Computed values

Ba$_2$Cd$_4$InSi$_3$ in P$\bar{4}$m2
functional: hybrid DFT (HSE06)
electronic DOS in a window of about ±0.2 eV centered on the Fermi energy: 0.245 states/eV per atom